First-principles data

gaseous WO2(NMe2)2⁺, doublet, cation of: bis(dimethylamido)dioxotungsten; ωB97X-D3(BJ); ∠O–W–O: 115 degrees